{"formula": "the aqueous cleavage of the Zr-O bond of Zr(OH)3-OZr(OH)3 (a cluster model of ZrO2) by OH⁻", "case": "no further explicit waters, etchant at 1 mol/L, hydrolysis", "xc": "ωB97M-V/SMD//B3LYP-D4", "remark": "this method missed its lab check; the metal has fewer neighbors than in many solids, so may react far more easily than its film; the metal may hold too few waters; with so few waters the barrier may be far off; ωB97M-V's barriers on metals are below measured ones; forms with a further bridge, which can be much lower, were left out", "gas-phase electronic energy term in the Gibbs free energy barrier ΔG‡ at 25 °C [kJ mol⁻¹]": 87.4, "continuum solvation contribution to the Gibbs energy of activation at 25 °C [kJ mol⁻¹]": -16.4, "ZPE contribution to ΔG‡ at 25 °C [kJ mol⁻¹]": 5.4, "thermal enthalpy term ΔH‡_therm of the Gibbs energy of activation at 25 °C [kJ mol⁻¹]": -6.0, "-TΔS term in the Gibbs free energy barrier at 25 °C [kJ mol⁻¹]": 12.2}
{"formula": "hydroxylated (101) face of α-cristobalite SiO₂ with 4.9 OH nm⁻² present as single silanols", "case": "band of the Si-O stretch of O bonded to Hf and Si (mixed with the Hf-O stretch of O bonded to Hf and Si; one mode per cell) at the reacting site after the step O-H* + Hf(OiPr)4 → O-Hf(OiPr)3* + iPrOH, 1.6 nm² per periodic cell", "xc": "r2SCAN+rVV10", "remark": "such values missed their lab check in r2SCAN+rVV10; the product may have lower forms", "ν̃_harm [cm⁻¹]": 1064, "harmonic frequency ω of the deuterated analog (D for H) [cm⁻¹]": 1052}
{"formula": "reaction Al(N(CH3)2)2* → Al(N(CH3)2)* + N(CH3)2* on Al-terminated D023-ZrAl3(110)", "xc": "r2SCAN+rVV10//rev-vdW-DF2", "remark": "the same calculation in rev-vdW-DF2 missed its lab check", "forward barrier E_a,fwd, referenced to the adsorbed reactant [eV]": 0.99}
{"formula": "monoclinic HfO₂", "case": "defect pair of an interstitial copper atom and lanthanum on the hafnium site (Cuᵢ–La_Hf), charge +1, spin 1/2, about C1 symmetry, nucleus: O with 1 Cu at 1.91 Å, 2 Hf at 2.14 to 2.15 Å and 1 La at 2.42 Å, 1.91 Å from the atom with the most spin", "xc": "r2SCAN on HSE06 geometries", "remark": "in a test radical the isotropic part was over 25% off the all-electron value", "isotropic hyperfine interaction with the oxygen-17 nucleus [MHz]": -33.6, "¹⁷O anisotropic hfi parameter (A∥ − a)/2 [MHz]": -18.4}
{"formula": "4H-SiC", "sg": "P63mc", "case": "Mg on Si's site next to Mg on Si's site, 4H polytype, charge 0, spin 2, on the hexagonal site of Si and the quasi-cubic site of Si, about C1 symmetry, nucleus: C with 3 Si at 1.84 to 1.85 Å and 1 Mg at 2.11 Å, 3.25 Å from the atom with the most spin", "xc": "PBEsol on HSE06 geometries", "remark": "a state with opposed spins is lower; the ground state is unsure", "carbon-13 contact hyperfine coupling [MHz]": 5.84, "anisotropic ¹³C HFC A_aniso (A∥ = A_iso + 2A_aniso) [MHz]": 4.50, "atomic spin population (Voronoi partitioning) [electrons]": 0.223}
{"formula": "half-monolayer (2×1) phase of O in triply coordinated sites on Mo(110)", "case": "Hf atom (bonded to 10 C and 2 Cl, and to O of the surface) of intact adsorbed HfCp2Cl2, coverage 0.89 × 10¹⁴ cm⁻²", "xc": "RPBE ΔSCF on r2SCAN+rVV10 geometries", "remark": "its lab check passed, but had no case like this; its calibration, in a metal, may not carry over; less sure for a transition metal in a compound", "Hf 4f7/2 binding energy (referenced to the Fermi level, calibrated to one measured line) [eV]": 16.66}
{"formula": "one Hf adatom on free-standing monolayer h-BN with a tetravacancy (one N and its three neighbours removed) with O substituted at all 6 rim sites", "case": "transition-state structure for through-plane migration across the sheet", "xc": "r2SCAN+rVV10", "sheet distortion energy (E_dist) [eV]": 0.43}
{"formula": "amorphous InGaZnO_x (In/Ga/Zn molar ratio 1/3/6)", "case": "O atom (bonded to 2 Ga and 1 Zn; 2.75 Å from the defect) at interstitial H (charge -1; as a hydroxyl; nearest metals Zn at 2.3 Å, Zn at 2.4 Å, Ga at 2.6 Å, Zn at 2.6 Å and In at 3.0 Å)", "xc": "HSE06 on r2SCAN geometries", "remark": "such values missed their lab check; a learned potential made the glass; metals trap two of the electrons, and in HSE06 such forms are almost never as stable as charge +1; includes a lasting rearrangement of the glass", "NQCC C_Q for ¹⁷O [MHz]": 4.98}
{"formula": "single absorbed water molecule (intact H₂O or 2 OH) in bulk amorphous Ga-Zn oxide, Ga:Zn = 5:1", "case": "averaged over void-adjacent sites, E_F at the CBM, relative to H₂O(g)", "xc": "hybrid DFT (HSE06)", "remark": "a learned potential made the glass; not checked against measurements, and a related check on crystals missed; without dispersion", "formation energy, charge 0, as two hydroxyls [eV]": -0.29, "E_f at q = 0, intact molecule [eV]": -0.28}
{"formula": "Si₀.₅Ge₀.₅(100)-(2×1), with one H on each dimer atom", "case": "etch step F2(g) → F (on a further Si) + F (on its neighbour Si), with the surface's Si-Si and Ge-Si parted (the first reaction of F2 near the Ge-Si back bond of (*Si)2(*SiH)GeH), near the site: one Si atom starts bonded to Si at 2.36, Si at 2.36, Si at 2.39, Ge at 2.41 Å, 1.22 nm² cell", "xc": "HSE06-D3(BJ)//r2SCAN+rVV10", "remark": "not checked against measurements; one random arrangement of the alloy", "reaction energy from the separated reactants to the product [eV]": -5.10}
{"formula": "Ir(cyclo[C(CH2)CHCHCHCH])(cod) adsorbed on Ir(100)", "case": "cod: 1,5-cyclooctadiene", "xc": "optB88-vdW//rev-vdW-DF2", "remark": "the same calculation in rev-vdW-DF2 missed its lab check; an adsorbate's ring lies on the surface, and has nearly left its metal", "energy of formation from Ir(s), CH₄(g) and H₂(g) [eV]": 10.38}
{"formula": "isolated Pt adatom at the B-type step (triangular microfacet) on Rh(111)", "xc": "transition-state theory on RPBE with PBEsol's prefactor", "remark": "the same calculation in r2SCAN+rVV10 missed its lab check on barriers", "Γ_hop per path for step descent at 25 °C [s⁻¹]": 34000, "Γ_hop per path for step descent at 100 °C [s⁻¹]": 1.1e+06, "Γ_hop per path for step descent at 250 °C [s⁻¹]": 6.3e+07, "Γ_hop per path for step descent at 400 °C [s⁻¹]": 5.8e+08}
{"formula": "aqueous [VO(NH₃)(OH)(H₂O)₃]⁺ ion", "case": "spin doublet, distorted octahedral coordination", "xc": "B3LYP-D4/C-PCM with no outer waters", "largest harmonic wavenumber [cm⁻¹]": 3833}
{"formula": "Ru₂Al₃", "sg": "I4/mmm, tetragonal", "case": "silver on the ruthenium site (Ag_Ru)", "xc": "DFT (r2SCAN)", "remark": "not checked against measurements", "solution energy of Ag relative to bulk Ag and bulk Ru [eV]": 1.60}
{"formula": "w-AlN", "case": "phosphorus on the nitrogen site (P_N), q = +1, 1 unpaired spin", "xc": "HSE06 (partly with r2SCAN force constants) + T-matrix", "remark": "not checked against measurements; the defect's scattering is probably a little low; a charged defect's resonance can depend on the cell's size; leaves out scattering by the defect's spin or reorientation", "f_res,min from the phonon scattering phase shifts, sharp or broad resonance [THz]": 4.1}
{"formula": "the reaction SiF* → F* + Si* on Co/Si-terminated CoSi2(110)", "xc": "r2SCAN+rVV10//rev-vdW-DF2", "remark": "not checked against measurements", "reaction energy for separately adsorbed reactants and products [eV]": 0.70}
{"formula": "alpha-Al₂O₃", "sg": "R3̄c, rhombohedral", "case": "defect pair of silicon on the aluminum site and carbon on the aluminum site (Si_Al–C_Al), charge state -1, C1 symmetry", "xc": "RPBE at r2SCAN's lattice", "average C–O bond length over 2 bonds to the defect C [Å]": 1.441, "average Si–O bond length over 3 bonds to the defect Si [Å]": 1.623}
{"formula": "gaseous CoCp(CO)(thf)⁺", "case": "doublet, cation of: carbonyl(cyclopentadienyl)(tetrahydrofuran)cobalt", "xc": "PBE0-D3(BJ)//ωB97X-D3(BJ)", "change in electronic energy from doublet to quartet [eV]": 0.40}
{"formula": "clean InP(110) surface with an adsorbed Bi_6 cluster", "case": "lowest-energy geometry found, no chemical reaction with the support", "xc": "r2SCAN+rVV10", "remark": "this method missed its lab check", "average adatom–adatom binding energy per atom of the cluster, isolated-adatom reference (positive = attractive) [eV]": 0.75, "cohesive energy per atom of the adsorbed cluster, including its bonding to the surface, vs. free atoms (positive = bound) [eV]": 2.61, "fragmentation energy into adsorbed clusters of 4 and 2 atoms [eV]": 1.06, "fragmentation energy into adsorbed clusters of 3 and 3 atoms [eV]": 1.66}
{"formula": "cubic GaP", "case": "palladium on the gallium site (Pd_Ga), charge -3, atom: Ga with 4 P at 2.30 to 2.38 Å, 3.8 Å from the defect", "xc": "PBEsol ΔSCF on r2SCAN geometries", "remark": "such values missed their lab check, which had only other elements; one k-point can split like atoms by about 0.3 eV", "E_B(Ga 2p) − E_B(Ga 2p, perfect crystal) [eV]": -1.01}
{"formula": "Ru(0001) surface with a monolayer of hydrogen adsorbed at fcc hollow sites", "case": "N atom (in C10H31N5Ta, which has no bond to the surface; bonded to H, 2 C and Ta) of reacted Ta(NMe2)5 (turned into C10H31N5Ta (with H from the slab, with no bond to the surface)), coverage 0.99 × 10¹⁴ cm⁻²", "xc": "r2SCAN ΔSCF on r2SCAN+rVV10 geometries", "remark": "not checked against measurements; other products may be lower", "initial-state part of the N 1s shift (relative to N bonded to 2 C and Ta in gaseous Ta(NMe2)5, a mean over 5 such atoms, after adding the adsorbate-free surface's work function) [eV]": 3.90}
{"formula": "CH(a) → C(a) + H(a) step on a NiAl(100) slab with Al termination", "xc": "harmonic transition-state theory on optB88-vdW//rev-vdW-DF2", "remark": "the same calculation in rev-vdW-DF2 missed its lab check on barriers", "log10(k_f/s⁻¹) at 200 °C": -1.5, "log10(k_f/s⁻¹) at 300 °C": 1.1, "log10(k_f/s⁻¹) at 400 °C": 2.9, "log10 of the reverse rate constant in s⁻¹ at 300 °C, per site at unit coverages": -1.1}
{"formula": "ZnTe", "sg": "F4̄3m, cubic", "case": "tin on the zinc site (Sn_Zn), charge q = 0, off-site relaxation of Sn, quasi-interstitial beside the vacant site", "xc": "DFT (r2SCAN)", "on-site IFC of Sn (softest axis) [eV/Å²]": 3.1, "on-site IFC of Sn (intermediate axis) [eV/Å²]": 6.9, "largest eigenvalue of the on-site force-constant matrix of Sn [eV/Å²]": 6.9}
{"formula": "outward diffusion of H at the Al-terminated γ-TiAl(110) surface", "case": "indices of the four-atom cell, the most weakly bound atom of an adsorbed layer of 10.2 H atoms/nm² (7 per cell), with the others left on the surface, from its most stable site 2.15 to 5 Å deep to that up to 2.15 Å deep", "xc": "r2SCAN+rVV10 on rescaled rev-vdW-DF2 geometries", "remark": "not checked against measurements; the slab may have a lower magnetic state", "overall barrier height excluding zero-point energy [eV]": 0.59}
{"formula": "freestanding (101)-oriented tetragonal ZrO₂ (P42/nmc) thin film with a thickness of 6 cation layers", "case": "indexed on a 3.6 × 3.6 × 5.2 Å cell, bare, doped with 1 N for O and 1 F for O per 45 Å² cell, dopants in the outermost cation layer", "xc": "r2SCAN on r2SCAN+rVV10 geometries", "remark": "the same calculation in r2SCAN+rVV10 missed its lab check", "segregation energy E_seg relative to the slab center (negative = favorable) [eV per N]": -0.873}
{"formula": "H-passivated Ge(001)-(2×1)", "case": "reaction GeH3SiH3(g) + H* → SiH3* + GeH4(g) (exchange with a surface group; the molecule's Si atom gives one of its own H atoms to the leaving group, and takes the surface's) at a surface Ge atom, in-plane supercell area 2.56 nm²", "xc": "ωB97M-V//r2SCAN+rVV10 with a CCSD(T) cluster correction", "remark": "not checked against measurements; a higher saddle may lie on the way; a lower path may exist", "E_a (relative to the adsorbed state) [eV]": 2.41, "transition-state energy relative to the separated reactants [eV]": 1.91, "energy barrier of the reverse surface reaction, from adsorbed products [eV]": 2.47, "overall energy barrier including desorption (largest rise from any state to a later one) [eV]": 2.41}
{"formula": "TiAlN2", "sg": "I41/amd", "case": "Cl migration by the interstitial mechanism, at rest Cl takes a site of N and pushes that atom out, at the highest saddle for diffusion in three dimensions, Cl next to 2 Al and 2 Ti and 4 N, host N displaced off the lattice sites", "xc": "DFT (r2SCAN)", "d_min(Cl-Al) [Å]": 2.02, "d_min(Cl-Ti) [Å]": 2.16, "d_min(Cl-N) [Å]": 2.19, "d(Cl–nearest occupied ideal Al site) [Å]": 1.35, "distance from Cl to the nearest N vacancy [Å]": 1.4, "site-to-site distance d for the Cl jump [Å]": 1.65}
{"formula": "diffusion of O along the Σ11 (113)[11̄0] symmetric tilt GB in fcc Al", "xc": "DFT (PBEsol)", "remark": "the same calculation in r2SCAN missed its lab check", "diffusion barrier of interstitial O along [11̄0] [eV]": 0.69, "diffusion barrier of interstitial O along [332̄] [eV]": 0.88}
{"formula": "perovskite SrZrO3 with 2 Nd for Sr and 1 Sr vacancy in 8 formula units", "case": "lowest arrangement found, stress-free, space group Pm, pseudocubic axes a ≤ b ≤ c", "xc": "DFT (LDA)", "remark": "not checked against measurements", "a-axis lattice constant [Å]": 4.019, "b lattice parameter [Å]": 4.040, "unit cell parameter c [Å]": 4.055, "volume per f.u. [Å³]": 65.83, "mean interoctahedral B–X–B bond angle [°]": 152.8, "max. cell-angle deviation from 90° [°]": 0.9}
{"formula": "bare (0001) β-Si₃N₄", "case": "Ge atom (bonded to 4 H) of intact adsorbed GeH4, coverage 0.67 × 10¹⁴ cm⁻²", "xc": "PBEsol ΔSCF on r2SCAN+rVV10 geometries", "remark": "its lab check passed, but had no case like this; the surface is metastable, as it has a lower form; a 3p hole stands in for the 3d one; at best metastable, as a reacted form is lower", "Ge 3d5/2 core-level binding energy (CLBE, from the surface's pre-adsorption vacuum level, aligned to one measured peak) [eV]": 36.45}
{"formula": "TiSi", "sg": "Pnma, orthorhombic", "case": "Mo in solid solution, chemical potentials bounded by the elemental phases or spontaneous vacancy formation, competing compounds not considered", "xc": "PBEsol on r2SCAN geometries", "remark": "the same calculation in r2SCAN missed its lab check", "equilibrium activation energy for diffusion by the Ti vacancy mechanism, relative to its most stable site (Ti-rich limit) [eV]": 7.11, "equilibrium activation energy for diffusion by the Ti vacancy mechanism, relative to its most stable site (Si-rich limit) [eV]": 5.40}
{"formula": "reaction HfCp2(NH)* + H* → HfCp(NH)* + CpH* on Hf/N-terminated HfN(100)", "xc": "harmonic transition-state theory on rev-vdW-DF2", "remark": "this method missed its lab check on barriers; an adsorbate's ring lies on the surface, and has nearly left its metal; the saddle is only one stage's, and another may be higher; the barrier may be far too high, as the path may not begin at the reactant's lowest pose; DFT didn't follow the whole path", "log10 of the forward rate coefficient in s⁻¹ per surface site at 200 °C, for unit coverages of the reactants": -7.7, "log10 of the forward rate coefficient in s⁻¹ per surface site at 300 °C, for unit coverages of the reactants": -4.1, "log10 of the forward rate coefficient in s⁻¹ per surface site at 400 °C, for unit coverages of the reactants": -1.6}